Computed values

Calculations on an inhibitor layer of ethanol (bound by EtOH → C2H5O* + ½ H2) on bare c-TaN(100) (distorted) (1.54 nm² supercell) with r2SCAN+rVV10 (remark: this method missed its lab check on layers' densities and losses; its electronic state is in doubt) yield a saturation coverage θ_sat (filled until no sites remain or further molecules gain over 0.9 eV less than the first) of 7.8 molecules per nm².

Calculations on (cyclopentadienyl)tris(dimethylamido)hafnium adsorbed on pristine NiAl(110) (0.92 nm² supercell) with transition-state theory on r2SCAN+rVV10 (remark: not checked against measurements; crowded by its periodic images) yield an Arrhenius activation energy of molecular desorption at 250 °C of 1.30 eV, a lg(A/s⁻¹) for desorption of the undissociated molecule, T = 250 °C of 23.3, a log10 k_des (k_des in s⁻¹) for desorption of the intact molecule at 150 °C of 7.8, a log10 k_des (k_des in s⁻¹) for desorption of the intact molecule at 250 °C of 10.8 and a log10 k_des (k_des in s⁻¹) for desorption of the intact molecule at 350 °C of 12.8.

Calculations on the reaction Si-H* + Hf(NEtMe)4 → Si-Hf(NEtMe)3* + HNEtMe (Hf(NEtMe)4 = tetrakis(ethylmethylamido)hafnium) on Si-H-terminated α-cristobalite SiO2(101) (4.9 groups/nm²) (in-plane cell area 1.63 nm², pressure of the gas 10 Pa) with transition-state theory on r2SCAN+rVV10 (remark: this method missed its lab check on sticking probabilities; with estimated vibrations) yield a log10 of the prefactor of the reaction from the adsorbed state in s⁻¹ at 250 °C of 8.7 and a log10 of the forward rate constant from the adsorbed state (s⁻¹) at 250 °C of -3.8.

Calculations on the reaction MoO2Cl2 → MoOCl2* + O* at a full inhibitor layer of butanethiol (bound by BuSH → C4H9S* + ½ H2; 6.1 per nm²) on bare W(110) slab (1.48 nm² supercell) with r2SCAN+rVV10 (remark: not checked against measurements; the inhibitors move aside, over an unknown barrier) yield a final-state energy with products adsorbed, relative to reactants at infinite separation of -3.27 eV.

With r2SCAN+rVV10, we obtain for MoF6 adsorbed on a full inhibitor layer of pyridine (bound by pyridine → C5H4N* + ½ H2; 4.6 per nm²) on bare Mo(110) (1.54 nm² cell) (remark: the adsorbed precursor is ionized, so this holds only at about one per cell) a d(F_mol···H_inh), shortest of 2.23 angstrom, a z-position of the precursor Mo relative to the top heavy atom of the undisturbed layer of 1.8 angstrom and a sum of the Bader net atomic charges over the adsorbed molecule of -1.04 e.

Calculations on ZrCl4 adsorbed on a full inhibitor layer of aniline (bound by aniline + OH* → C6H6N* + H2O; 4.2 per nm²), less one molecule per cell, on amorphous HfO2 with 6.7 OH per nm² (1.19 nm² cell) with rev-vdW-DF2//r2SCAN+rVV10 (remark: not checked against measurements; includes a rearrangement of the surface; one patch of a glass that a learned potential made) yield a ΔE_ads for the molecularly adsorbed state (negative = stable) of -1.31 eV.

With transition-state theory on HSE06-D3(BJ)//r2SCAN+rVV10, we obtain for the reaction O-[C3H9Si]* + MoCl5 → O-MoCl4* + [C3H9Si]Cl at a full inhibitor layer of (dimethylamino)trimethylsilane (bound by SiMe3(NMe2) + H* → SiC3H9* + C2H7N; 3.3 per nm²) on Si0.5Ge0.5(100) with Si–Ge dimers each carrying OH on the Si and H on the Ge, the OH alternating sides along the row (in-plane cell area 1.22 nm², pressure of the gas 10 Pa) (remark: not checked against measurements; a higher saddle may lie on the way; an electron may have moved between the precursor and the surface; from a constrained structure, not a true saddle; its electronic state is in doubt; one random arrangement of the alloy; with estimated vibrations) a log10 of the site-normalized net reaction rate in s⁻¹ at 250 °C, with competing channels neglected of -29.9, a log10 of the site-normalized net reaction rate in s⁻¹ at 400 °C, with competing channels neglected of -23.3 and a log10 of the site-normalized net reaction rate in s⁻¹ at 550 °C, with competing channels neglected of -19.0.

With rev-vdW-DF2//r2SCAN+rVV10, we obtain for the reaction HfCl4 → HfCl4* (between the inhibitors) at a full inhibitor layer of (dimethylamino)dimethyl(octyl)silane (bound by SiMe2(nOct)(NMe2) → SiC12H28N* + ½ H2; 1.9 per nm²), less one molecule per cell, on bare Ru(0001) slab (1.57 nm² supercell) (remark: not checked against measurements; the inhibitors move aside, over an unknown barrier; the reference layer relaxed to a lower form) a final-state energy with products adsorbed, relative to reactants at infinite separation of -2.61 eV.

Calculations on the reaction MoO2Br* + H2 → MoHOBr(OH)* on hydroxylated m-ZrO2(-111) at a bridging OH density of 4.5 per nm², functionalised by O-H* + MoO2Br2 → O-MoO2Br* + HBr (in-plane cell area 1.33 nm², pressure of the gas 10 Pa) with transition-state theory on rev-vdW-DF2//r2SCAN+rVV10 (remark: not checked against measurements; with estimated vibrations) yield a log10 of the forward rate constant from the adsorbed state (s⁻¹) at 250 °C of -4.8.

With transition-state theory on ωB97M-V//r2SCAN+rVV10, we obtain for the reaction Si-H* + HfCp(NMe2)3 → Si-NMe2* + HfH(C5H5)(NMe2)2 (HfCp(NMe2)3 = (cyclopentadienyl)tris(dimethylamido)hafnium) on β-Si3N4(0001) with 6.0 Si-H and 6.0 NH per nm² (1.50 nm² cell, gas at 10 Pa) (remark: r2SCAN+rVV10 missed its lab check on sticking probabilities; with estimated vibrations) a log10 of the forward rate constant from the adsorbed state (s⁻¹) at 250 °C of -6.2.

Calculations on the initial uptake of bis(cyclopentadienyl)nickel with no inhibitor on clean TiN(100) versus NH2/NH-terminated amorphous Si3N4 (4.3 and 4.3 nm⁻², respectively) (precursor partial pressure 10 Pa) with transition-state theory on optB88-vdW//r2SCAN+rVV10 (no better than guessing on published processes) (remark: r2SCAN+rVV10 missed its lab check on sticking probabilities; first steps on ideal surfaces, not a film's selectivity; one patch of a glass that a learned potential made; the slab has a lower form; this approach missed its lab check on selectivity; uptake on Si3N4 may be too low; uptake on TiN(100) may be too high) yield a log₁₀ of the uptake-rate ratio of TiN(100) to Si3N4 at 150 °C of 10.1, a log₁₀ of the uptake-rate ratio of TiN(100) to Si3N4 at 250 °C of 9.4 and a log₁₀ of the uptake-rate ratio of TiN(100) to Si3N4 at 350 °C of 8.9.

With optB88-vdW//r2SCAN+rVV10, we obtain for the reaction Si-H* + Hf(OtBu)4 → Si-Hf(OtBu)3* + tBuOH (Hf(OtBu)4 = tetrakis(tert-butoxo)hafnium) on 4H-SiC(0001), with one H on each top Si atom (1.56 nm² cell) (remark: r2SCAN+rVV10 missed its lab check on barriers; from a constrained structure, not a true saddle; on the hexagonally stacked one of this polytype's two terraces) a surface reaction barrier starting from the adsorbed state of 2.11 eV and a transition-state energy relative to the separated reactants of 1.14 eV.

Calculations on the reaction Ru(EtCp)2 → C14H17Ru* + H* (by C-H scission; Ru(EtCp)2 = bis(ethylcyclopentadienyl)ruthenium) at a full inhibitor layer of thiophene (bound by thiophene → C4H3S* + ½ H2; 4.7 per nm²) on bare Cu(111) slab (1.48 nm² supercell) with optB88-vdW//r2SCAN+rVV10 (remark: not checked against measurements; a higher saddle may lie on the way; an unconfirmed saddle; the inhibitors move aside, over an unknown barrier) yield a transition-state energy relative to the separated reactants of 2.08 eV, a surface reaction barrier starting from the adsorbed state of 3.00 eV and a ΔETS, inhibited minus uninhibited surface, each at its best site of 1.91 eV.

With transition-state theory on optB88-vdW//r2SCAN+rVV10, we obtain for H2 adsorbed on amorphous Al2O3 surface of 7.2 OH/nm² carrying the O-MoO2Br* product of the MoO2Br2 step O-H* + MoO2Br2 → O-MoO2Br* + HBr (in-plane cell area 1.11 nm², pressure of the gas 10 Pa) (remark: not checked against measurements; one patch of a glass that a learned potential made; the slab has a lower form) a base-10 logarithm of the equilibrium fractional coverage of the intact adsorbate at 250 °C, without reactions of -7.6.

With optB88-vdW//r2SCAN+rVV10, we obtain for the reaction RuO4 → RuO3* + O* at a full inhibitor layer of benzaldehyde (bound by benzaldehyde → benzaldehyde*; 2.2 per nm²), less one molecule per cell, on pristine TiN(100) (1.78 nm² supercell) (remark: not checked against measurements; from a constrained structure, not a true saddle; its electronic state is in doubt) a transition-state energy relative to the separated reactants of -6.14 eV and a ΔETS, inhibited minus uninhibited surface, each at its best site of -0.07 eV.

Calculations on MoO2Cl2 adsorbed on a full inhibitor layer of 3-hexyne (bound by hexyne + H* → C6H11*; 2.7 per nm²), less one molecule per cell, on OH-terminated a-WO3 (4.1 OH/nm²) as a model for tungsten native oxide (1.46 nm² supercell) with rev-vdW-DF2//r2SCAN+rVV10 (remark: not checked against measurements; one patch of a glass that a learned potential made) yield a ΔE_ads for the molecularly adsorbed state (negative = stable) of -0.45 eV.

Calculations on the initial uptake of MoF6 with no inhibitor on Mo(110), with half a layer of O in threefold hollows (2×1) versus amorphous Si3N4 with 4.3 NH2 and 4.3 NH per nm² (precursor at 10 Pa) with transition-state theory on optB88-vdW//r2SCAN+rVV10 (no better than guessing on published processes) (remark: r2SCAN+rVV10 missed its lab check on sticking probabilities; first steps on ideal surfaces, not a film's selectivity; one patch of a glass that a learned potential made; the limits are for a further step that takes 1 s or no time; the slab has a lower form; this approach missed its lab check on selectivity; uptake on O-covered Mo may be too high) yield a lower bound on log10[r(O/Mo)/r(Si3N4)] at 400 °C of 0.7, a lower bound on log10[r(O/Mo)/r(Si3N4)] at 550 °C of -2.3, an upper bound of the common logarithm of the ratio of the uptake rate on O-covered Mo to that on Si3N4 at 400 °C of 1.8 and an upper bound of the common logarithm of the ratio of the uptake rate on O-covered Mo to that on Si3N4 at 550 °C of 2.4.

Calculations on the reaction [C4H9O3P]* + Hf(NMe2)4 → NMe2* + [C4H9O3P]Hf(NMe2)3* (Hf(NMe2)4 = tetrakis(dimethylamido)hafnium) at a full inhibitor layer of butylphosphonic acid (bound by BuPO3H2 → PC4H10O3* + H*; 2.8 per nm²), less one molecule per cell, on native oxide of Co metal (wurtzite CoO(0001) model, 5.7 bridging OH groups per nm²) (1.40 nm² supercell) with HSE06-D3(BJ)//r2SCAN+rVV10 (remark: not checked against measurements; from a constrained structure, not a true saddle) yield a transition-state energy relative to the separated reactants of 0.13 eV.

With r2SCAN+rVV10, we obtain for the reaction [C6H5N]H* + Hf(NMe2)4 → [C6H5N]Hf(NMe2)3* + HNMe2 (Hf(NMe2)4 = tetrakis(dimethylamido)hafnium) at a full inhibitor layer of aniline (bound by aniline + OH* → C6H6N* + H2O; 3.3 per nm²) on hydroxylated hexagonal La2O3(0001) slab with a surface OH concentration of 10.0 nm⁻² (1.20 nm² supercell) (remark: not checked against measurements; a higher saddle may lie on the way; an unconfirmed saddle; other bonds change too; the slab has a lower form; the surface has many forms, and lower ones may exist; the true top may be higher) a transition-state energy relative to the separated reactants of 0.79 eV and a surface reaction barrier starting from the adsorbed state of 1.58 eV.

Calculations on the reaction Ru(dmbd)(CO)3 → RuC9H10O3* (in which its C bonds to the surface's O; Ru(dmbd)(CO)3 = tricarbonyl(2,3-dimethylbutadiene)ruthenium) on amorphous InGaZnO4 with 6.9 OH/nm² (1.16 nm² supercell) with rev-vdW-DF2//r2SCAN+rVV10 (remark: not checked against measurements; one patch of a glass that a learned potential made; the slab has a lower form) yield a final-state energy with products adsorbed, relative to reactants at infinite separation of -0.44 eV.

With r2SCAN+rVV10, we obtain for tricarbonyl(trimethylenemethane)ruthenium adsorbed on bare WC(0001), ending in W (0.88 nm² cell) (remark: the adsorbed molecule has a nearly broken bond) a shortest adsorbate–surface C–W distance (C of the adsorbate, W of the surface) of 2.10 angstrom, a shortest adsorbate–surface O–W distance (O of the adsorbate, W of the surface) of 2.22 angstrom, a maximum fractional increase in the molecule's Ru-C bond length upon adsorption of 69 % and a sum of the Bader net atomic charges over the adsorbed molecule of -3.02 e.

With RPBE//r2SCAN+rVV10, we obtain for H2 adsorbed on a full inhibitor layer of acetic acid (bound by AcOH → C2H3O2* + ½ H2; 6.8 per nm²) on bare Co(0001) (1.47 nm² cell) (remark: r2SCAN+rVV10 missed its lab check on layers' densities and losses; includes a rearrangement of the surface) a ΔE_ads for the molecularly adsorbed state (negative = stable) of 0.55 eV.

With transition-state theory on optB88-vdW//r2SCAN+rVV10 (no better than guessing on published processes), we obtain for the initial uptake of bis(ethylcyclopentadienyl)ruthenium with no inhibitor on W(110), with half a layer of O in threefold hollows (2×1) versus methylated amorphous SiO2 (a model of SiOCH), with 2.8 Si-CH3 and 1.4 OH per nm² (precursor partial pressure 10 Pa) (remark: r2SCAN+rVV10 missed its lab check on sticking probabilities; first steps on ideal surfaces, not a film's selectivity; one patch of a glass that a learned potential made; the slab may have a lower form; this approach missed its lab check on selectivity; uptake on O-covered W may be too high; uptake on SiOCH may be too high) a lg(uptake rate on O-covered W / uptake rate on SiOCH) at 250 °C of 14.0.

With r2SCAN+rVV10, we obtain for the reaction Mo(PhEt)2 → C16H19Mo* + H* (by C-H scission; Mo(PhEt)2 = bis(ethylbenzene)molybdenum) on bare C54-TiSi2(001) (1.57 nm² cell) (remark: crowded by its periodic images; the slab has a lower form) a Bader charge of the reacting Ti atom at the transition state of 1.37 e, a Bader charge of the reacting C atom at the transition state of -0.41 e and a Bader charge of the reacting H atom at the transition state of -0.13 e.